Simulation summary

- Si₂C₃NH₄ glass (mass density 2.137 g cm⁻³): DFT-r2SCAN (remark: a learned potential made the glass) static relative permittivity εr 6.49
- Ge–Te–Se glass (36 at.% Ge, 37 at.% Te and 27 at.% Se): DFT-r2SCAN (remark: a learned potential made the glass) static relative permittivity εr 17.5
- Si-Sr-O-N glass (cation ratio Si:Sr = 89:11, N/(N+O) = 0.33): DFT-r2SCAN (remark: a learned potential made the glass) static relative permittivity εr 6.44
- Hf₀.₅₅Al₀.₄Nb₀.₀₅Ox glass: DFT-r2SCAN (remark: a learned potential made the glass) static relative permittivity εr 15.1
- amorphous Zn41In38Sn21 oxide: DFT-r2SCAN (remark: a learned potential made the glass) static relative permittivity εr 16.6
- Ta₀.₅₃Nb₀.₃₉Zr₀.₀₈Ox glass: DFT-r2SCAN (remark: a learned potential made the glass) static relative permittivity εr 21.7
- Ta₀.₃₄Al₀.₃₃Hf₀.₃₃Ox glass: DFT-r2SCAN (remark: a learned potential made the glass) static relative permittivity εr 14.7
- Si₀.₆₆Mg₀.₁₉La₀.₁₅Ox glass: DFT-r2SCAN (remark: a learned potential made the glass) static relative permittivity εr 7.75
- Ge–As–Te–Se glass (32 at.% Ge, 20 at.% As, 20 at.% Te and 28 at.% Se): DFT-r2SCAN (remark: a learned potential made the glass) static relative permittivity εr 15.1
- InAlOx glass (In:Al = 68:32): DFT-r2SCAN (remark: a learned potential made the glass) static relative permittivity εr 13.5
- Ge–Si–Te–Se glass (16 at.% Ge, 45 at.% Si, 20 at.% Te and 19 at.% Se): DFT-r2SCAN (remark: a learned potential made the glass) static relative permittivity εr 12.9
- amorphous Al60Y40 oxide: DFT-r2SCAN (remark: a learned potential made the glass) static relative permittivity εr 13.3
- Zn₀.₇₄Ge₀.₂₆Ox glass: DFT-r2SCAN (remark: a learned potential made the glass) static relative permittivity εr 11.1
- HfSrOx glass (Hf:Sr = 82:18): DFT-r2SCAN (remark: a learned potential made the glass) static relative permittivity εr 18.7
- Si-La-Zr-O-N glass (cation ratio Si:La:Zr = 52:25:23, N/(N+O) = 0.12): DFT-r2SCAN (remark: a learned potential made the glass) static relative permittivity εr 13.2
- Al-Si-O-N glass (cation ratio Al:Si = 53:47, N/(N+O) = 0.13): DFT-r2SCAN (remark: a learned potential made the glass) static relative permittivity εr 6.85
- Si-Al-La-O-N glass (cation ratio Si:Al:La = 55:32:13, N/(N+O) = 0.28): DFT-r2SCAN (remark: a learned potential made the glass) static relative permittivity εr 9.68
- Si–Te–Se glass (40 at.% Si, 8 at.% Te and 52 at.% Se): DFT-r2SCAN (remark: a learned potential made the glass) static relative permittivity εr 6.93
- amorphous Al68Si20La12 oxynitride with 12% N: DFT-r2SCAN (remark: a learned potential made the glass) static relative permittivity εr 10.2
- Nb₀.₅₅Hf₀.₄₅Ox glass: DFT-r2SCAN (remark: a learned potential made the glass) static relative permittivity εr 19.3
- B₀.₅₃Mg₀.₄₇Ox glass: DFT-r2SCAN (remark: a learned potential made the glass) static relative permittivity εr 7.35
- amorphous Ba40B34Si26 oxide: DFT-r2SCAN (remark: a learned potential made the glass) static relative permittivity εr 9.24
- Hf₀.₅₁Al₀.₄₉Ox glass: DFT-r2SCAN (remark: a learned potential made the glass) static relative permittivity εr 15.3
- La₀.₆Ta₀.₃₃Te₀.₀₇Ox glass: DFT-r2SCAN (remark: a learned potential made the glass) static relative permittivity εr 21.4
- Si-Hf-Al-O-N glass (cation ratio Si:Hf:Al = 49:31:20, N/(N+O) = 0.25): DFT-r2SCAN (remark: a learned potential made the glass) static relative permittivity εr 9.98
- Sn₀.₄Al₀.₃₃In₀.₂₇Ox glass: DFT-r2SCAN (remark: a learned potential made the glass) static relative permittivity εr 13.4
- Si₀.₆₇Na₀.₃₃Ox glass: DFT-r2SCAN (remark: a learned potential made the glass) static relative permittivity εr 5.72
- Sb–Te–Se glass (40 at.% Sb, 28 at.% Te and 32 at.% Se): DFT-r2SCAN (remark: a learned potential made the glass) static relative permittivity εr 38.5
- Si₀.₆₈Y₀.₃₂Ox glass: DFT-r2SCAN (remark: a learned potential made the glass) static relative permittivity εr 8.06
- tin indium zinc oxide glass (Sn₀.₅₂In₀.₃₇Zn₀.₁₁O₁.₇₀₅): DFT-r2SCAN (remark: a learned potential made the glass) static relative permittivity εr 13.9
- Ge–Sb–Se glass (19 at.% Ge, 27 at.% Sb and 54 at.% Se): DFT-r2SCAN (remark: a learned potential made the glass) static relative permittivity εr 19.9
- HfZrSiOx glass (Hf:Zr:Si = 62:28:10): DFT-r2SCAN (remark: a learned potential made the glass) static relative permittivity εr 17.9